Calculated properties

Compound, Space group, System, Method, Remark, Result
amorphous In-Ga-Zn oxide (In:Ga:Zn = 1:2:1), -, "Ga atom (bonded to 5 O at 1.84 to 2.06 Å), defect-free, quenched sample 2", DFT (r2SCAN), "such values missed their lab check; a learned potential made the glass; the sign means little, as η is near 1", ⁷¹Ga quadrupole coupling C_Q (eQV_zz/h) -13.2 MHz; quadrupole asymmetry parameter η 0.93
Ga2O3 in the amorphous state, -, "O atom (bonded to 3 Ga; 3.47 Å from the defect) at an O vacancy holding one H (charge -1; as H on metal; the missing O was bonded to 3 Ga; nearest metals Ga at 1.6 Å, Ga at 1.6 Å, Ga at 2.1 Å, Ga at 3.3 Å and Ga at 3.4 Å)", HSE06 on r²SCAN geometries, "such values missed their lab check; a learned potential made the glass; metals trap two of the electrons, and in HSE06 such forms are almost never as stable as charge +1", ¹⁷O quadrupole coupling constant (C_Q) 5.62 MHz
bare Ru(0001) versus amorphous TiO2 with 4.1 OH per nm², -, "initial uptake of bis(ethylcyclopentadienyl)ruthenium after the inhibitor butanal (100 Pa; a layer with a one-molecule gap in each cell wherever it stays), precursor at 10 Pa", transition-state theory on r²SCAN+rVV10 (no better than guessing on published processes), "this method missed its lab check on sticking probabilities; first steps on ideal surfaces, not a film's selectivity; one patch of a glass that a learned potential made; the limits are for a further step that takes 1 s or no time; this approach missed its lab check on selectivity; uptake on Ru(0001) may be too high; uptake on TiO2 is rough", "lower limit of the common logarithm of the Ru(0001)-to-TiO2 uptake-rate ratio at 150 °C 0.0; maximum log10 ratio of uptake rates, Ru(0001) over TiO2, at 150 °C (upper bound) 13.8"
amorphous Al2O3 with 7.2 OH per nm², -, "reaction O-[C4H12NSi]* + MoOF4 → O-MoOF3* + [C4H12NSi]F at a full inhibitor layer of bis(dimethylamino)dimethylsilane (bound by SiMe2(NMe2)2 + H* → SiC4H12N* + C2H7N; 1.8 per nm²), 1.11 nm² cell", optB88-vdW//r²SCAN+rVV10, not checked against measurements; one patch of a glass that a learned potential made; other bonds change too; the slab has a lower form, "E(adsorbed products) − E(separated reactants) -1.06 eV; ΔE, separated reactants → separated products -0.26 eV"
gas-phase dissociative ionization e⁻ + MoCp2(OMe) → MoCp2⁺ + OCH3 + 2 e⁻, -, -, B2GP-PLYP-D3(BJ)//ωB97X-D3(BJ), not checked against measurements, "Eth (thermochemical, 0 K) 8.73 eV"
gas-phase DEA reaction GeOI + e⁻ → GeI⁻ + O, -, -, CCSD(T)//ωB97X-D3(BJ), not checked against measurements, "Eth (thermochemical, 0 K) 2.69 eV"
the aqueous cleavage of the Si-Si bond of SiH2(SiH3)-SiH3 (a cluster model of silicon) by acid hydrolysis with H3O⁺, -, "3 further explicit waters, etchant at 1 mol/L, direct path with no adduct", ωB97M-V/SMD//B3LYP-D4, "this method missed its lab check; probably too high, as the hydronium must stay beside the bond", "ΔGRC relative to isolated reactants (T = 25 °C) 35.9 kJ mol⁻¹; ΔG(separated reactants → TS, 25 °C) for concerted Si–O formation, Si–Si cleavage and 2 H transfers 178.2 kJ mol⁻¹; product-complex free energy at 25 °C, referenced to the free reactants -18.8 kJ mol⁻¹"
a-HfO2 with OH coverage of 6.7 nm⁻², -, "C atom (bonded to H and 2 N) of intact adsorbed imidazole, coverage 0.84 per nm²", r²SCAN+rVV10, "one small patch, and a learned potential made the glass", interatomic distance between bonded C and H atoms 1.08 angstrom; shortest C–N bond 1.32 angstrom; largest bond length d(C–N) 1.35 angstrom; height relative to the topmost heavy atom of the surface before adsorption -1.0 angstrom
NiAl, Pm-3m, Sn on Ni's site, DFT (r2SCAN), not checked against measurements, "defect formation energy of dissolved Sn, chemical potentials fixed by bulk Sn and bulk Ni 3.65 eV"
amorphous phase of In-Ga-Zn-O with 2:3:1 cation stoichiometry, -, "O atom (neighbours Ga at 1.89 Å (which has 4 O), In at 2.22 Å (4 O), In at 2.27 Å (5 O), In at 2.41 Å (5 O); 3.0 Å from the defect) at an O vacancy (charge +1; the missing O was bonded to 3 In; nearest metals In at 2.0 Å, In at 2.1 Å, In at 2.5 Å, Zn at 3.4 Å and Ga at 3.5 Å)", LAK on r²SCAN geometries, a learned potential made the glass; this form is never the stable one in HSE06, s-orbital spin population in the atom's PAW sphere 0.010 electrons; p contribution to the atom's net spin in its projector augmented-wave (PAW) sphere 0.071 electrons
O at an interstitial site in amorphous In-Ga-Zn oxide (In:Ga:Zn = 1:4:1 at. ratio), -, "at a site where it rests at charge 0 as a peroxide ion, with O bonded to Ga at 1.90 Å, Zn at 2.00 Å, and O bonded to Ga at 2.00 Å, Ga at 2.18 Å", HISS, "a learned potential made the glass; not checked against measurements, and a related check on crystals missed; a single hole may be bound too weakly; one site in one model", (0/−) CTL below the CBM 2.52 eV; (−/2−) CTL below the CBM 2.06 eV; (0/−) CTL above the VBM 1.42 eV; (−/2−) CTL above the VBM 1.87 eV
the reaction CNH* → CN* + H* on N/Ti-terminated TiN(100), -, -, optB88-vdW//rev-vdW-DF2, the same calculation in rev-vdW-DF2 missed its lab check, "ETS − EIS, with the adsorbed reactant as initial state 0.66 eV"
wurtzite AlN with Sc on 12.5% of the cation sites, -, "stress-free, one quasi-random Al42Sc6N48 cell", hybrid DFT (HSE06), -, a lattice parameter 3.162 angstrom; lattice constant c 4.991 angstrom
the gas-phase ion-pair formation e⁻ + SnCl2(py) → SnCl2⁻ + pyridine⁺ + e⁻, -, py: pyridine, ωB97M-V//ωB97X-D3(BJ), not checked against measurements, "Eth (thermochemical, 0 K) 8.53 eV"
removal of one iodine atom from an isolated MnI(CO)2 molecule to leave Mn(CO)2, -, -, B2GP-PLYP-D3(BJ)//ωB97X-D3(BJ), not checked against measurements; spin-contaminated, "bond strength (BDE, 0 K) 2.72 eV"
amorphous indium gallium oxide with an atomic In:Ga ratio of 1:5, -, "Ga atom (bonded to 4 O; 3.43 Å from the defect) at an O vacancy (charge 0; the missing O was bonded to 3 Ga; nearest metals Ga at 1.5 Å, Ga at 1.6 Å, Ga at 2.3 Å, In at 3.1 Å and Ga at 3.4 Å)", DFT (r2SCAN), not checked against measurements; a learned potential made the glass; with the core hole its sign may differ, "Ga 1s binding energy shift in the initial-state approximation, relative to the Ga mean in the pristine film 0.03 eV; initial-state ΔBE(Ga 1s) vs. the same atom without the defect -0.10 eV"
CCHC/Rh(211), -, -, rev-vdW-DF2, this method missed its lab check, E_form using CH4 gas and H2 gas as references 3.31 eV
O_i point defect near the interface of a-Al2O3 on a-InGaZnO4, -, "5.3 Å into the amorphous InGaZnO4 from interface 2, bonded to 1 Ga + 1 O + 1 Zn at charge +2, bonded to 1 Ga + 2 In at charge -2", TASK, one site in one model; the glass itself may hold the carrier; the same calculation in HSE06 missed its lab check, thermodynamic charge-state transition energy (+1/0) measured from the valence band top of amorphous InGaZnO4 0.58 eV
the reaction AlH3I* → AlH2I* + H* on Al-terminated Al3Ta(110), -, -, r²SCAN+rVV10//rev-vdW-DF2, this method puts whole depositions too far uphill, ΔE of reaction with adsorbates at infinite separation 0.15 eV
adsorbed cyclo[CH(SiI)CHCHCHCH] on the Si-terminated PtSi(011) surface (axes b < a < c), -, -, RPBE//rev-vdW-DF2, "the same calculation in rev-vdW-DF2 missed its lab check; some starts fell apart, so it may be short-lived", "formation energy with HI(g), SiH4(g), CH4(g) and H2(g) as reference species 5.28 eV"
"Cl atom transfer from adsorbed SiCl3CH3 to the Si-terminated (112) surface of tetragonal WSi2, leaving SiCl2CH3*", -, -, r²SCAN+rVV10//rev-vdW-DF2, the same calculation in rev-vdW-DF2 missed its lab check, "ETS − EIS, with the adsorbed reactant as initial state 0.79 eV; transition-state energy relative to the gas-phase reactant 0.33 eV"
gaseous iPr-fmd, -, "name: the neutral radical of the N,N'-diisopropylformamidinato ligand", B2GP-PLYP-D3(BJ)//ωB97X-D3(BJ), not checked against measurements, vertical IE 8.77 eV; adiabatic IE with rearrangement upon ionization 5.50 eV; vertical electron affinity 1.92 eV; vertical detachment energy of the anion 2.18 eV
amorphous InGaZnO4 of low density (5.24 g/cm³), -, "O atom (neighbours Ga at 1.83 Å (which has 4 O), Zn at 2.03 Å (4 O), In at 2.10 Å (5 O)), defect-free, quenched sample 1, 1 eV broadening, energy scale calibrated to ZnO's measured peak", LAK with a full core hole on r²SCAN geometries, not checked against measurements; a learned potential made the glass, "O K-edge XAS peak cross-section (1st of 4 peaks) 0.95 Mb; cross section at the 2nd of 4 maxima in the O K-edge NEXAFS 0.76 Mb; O K-edge XAS peak height (absolute cross section, 3rd of 4 peaks) 0.62 Mb; absolute height of the 4th of 4 oxygen K-edge XAS peaks 0.43 Mb"
4H-silicon carbide, -, "carbon self-interstitial (C_i), net spin 2 μB at charge 0 and 1 μB at charge -1, in a metastable form at charge 0", hybrid DFT (HSE06), -, total mass-weighted distortion ΔQ (0/-1) 2.25 amu^½ Å; maximum displacement of any atom between the q = 0 and q = -1 geometries 0.36 angstrom
gas-phase reaction SbH2(OtBu) → SbH2(OH) + Me2C=CH2, -, -, ωB97M-V//PBE0-D3(BJ), not checked against measurements, enthalpy change of the reaction at 298 K 60.6 kJ mol⁻¹; Gibbs energy change on reaction at 298 K and 1 bar 9 kJ mol⁻¹; Gibbs energy change on reaction at 500 K and 1 bar -26 kJ mol⁻¹; Gibbs energy change on reaction at 700 K and 1 bar -62 kJ mol⁻¹
isolated neutral Hf–Pt diatomic system, -, "lowest electronic state found, spin-unrestricted", scalar-relativistic r²SCAN, "spin-contaminated, so the true ground state's may differ", net number of unpaired electrons at 0.8 Å 2; net number of unpaired electrons at 1.5 Å 0.00; net number of unpaired electrons at 1.6 Å 0.00; net number of unpaired electrons at 1.8 Å 0.00; net number of unpaired electrons at 2 Å 0.00
diamond cubic silicon, Fd-3m, "arsenic–carbon complex (AsSi–CSi), net spin 1 μB at charge 0 and 0 μB at charge -1", HISS, "the pair isn't bound at some charges; such barriers missed their lab check, and real ones can be far lower", "ΔEb for electron capture, q = 0 (classical, from potential energy curves along the configuration coordinate) 0.01 eV; Marcus electron-capture barrier, q = 0 0.01 eV; hole capture barrier from Marcus theory (initial charge state -1) 1.56 eV"
gaseous Ti(NH2)2(NMe2)⁻, -, anion of: diamido(dimethylamido)titanium, ωB97M-V//ωB97X-D3(BJ), a ground state's spin is unsure; spin-contaminated; the ion is at best metastable, ground-state 2S + 1 value 1
the gas-phase ligand exchange Ru(CH3)Cp(CO)2 + SiH2Cl2 → RuCpCl(CO)2 + SiH2ClCH3, -, -, transition-state theory with Eckart tunneling on PW6B95-D3(BJ)//ωB97X-D3(BJ), "not checked against measurements; part of the path wasn't followed, so the barrier may be higher", "log10 rate constant (cm3 molecule-1 s-1, 100 °C, high-P limit) -32.5; log10 rate constant (cm3 molecule-1 s-1, 200 °C, high-P limit) -28.8; log10 rate constant (cm3 molecule-1 s-1, 300 °C, high-P limit) -26.4; log10 rate constant (cm3 molecule-1 s-1, 400 °C, high-P limit) -24.6"
the gas-phase abstraction WBr5 + H → WBr4 + HBr, -, -, ωB97X-D3(BJ), -, partial atomic charge (Hirshfeld) on W in product 1 0.36 e; r_H–Br (new bond in product 2) 1.42 angstrom; BO_Mayer(H–Br) of the new bond in product 2 0.99
Bi adatom on a freestanding 2H-MoSe2 monolayer, -, -, hybrid DFT (HSE06), "lacks dispersion, which matters here; not checked against measurements", binding energy of the free neutral atom to the sheet (positive if bound) 0.07 eV
amorphous phase of In-Ga-Zn-O with 2:2:1 cation stoichiometry, -, "O atom (bonded to 1 In, 1 Ga and 1 Zn at 1.88 to 2.06 Å), defect-free, quenched sample 4", HSE06 on r²SCAN geometries, such values missed their lab check; a learned potential made the glass, ¹⁷O quadrupole coupling constant (C_Q) 5.07 MHz